crystal; symmetry; method; remark; result
tetragonal Rb2ReBr2Cl4; #139; r2SCAN+rVV10; -; mean spins with what they induce (Re) 3 μB
triclinic RaCr2(P2O7)2; #2; r2SCAN+U; -; mean spins with what they induce (Cr) 3 μB
tetragonal Ca3Cr2O7 (calcium chromium oxide); #139; r2SCAN; -; mean spins with what they induce (Cr) 1.88 μB
MnSn2F6; C2/c; r2SCAN+U; -; mean spins with what they induce (Mn) 5 μB
tetragonal YFeIrGe2 (yttrium iron iridium germanide); #119; r2SCAN; -; mean spins with what they induce (Fe) 2.32 μB
Li2NiW2O8; P-1; r2SCAN+U; Some of its fitted couplings may be false, so none of these values can be relied on; mean spins with what they induce (Ni) 2 μB
LiMgPtO4; Imma; r2SCAN; -; mean spins with what they induce (Pt) 0.97 μB
RbFe2Se3; Cmcm; r2SCAN; -; mean spins with what they induce (Fe) 3.75 μB
monoclinic SrLaMnTiO6; #7; r2SCAN+U; -; mean spins with what they induce (Mn) 4 μB
monoclinic TlCu(SO4)(OH); #11; r2SCAN+U+rVV10; -; mean spins with what they induce (Cu) 1 μB
cubic Sr2AlOsO6 (strontium aluminum osmium oxide); #225; r2SCAN; -; mean spins with what they induce (Os) 2.81 μB
triclinic HgMnI3 (mercury manganese iodide); #2; r2SCAN+U+rVV10; -; mean spins with what they induce (Mn) 5 μB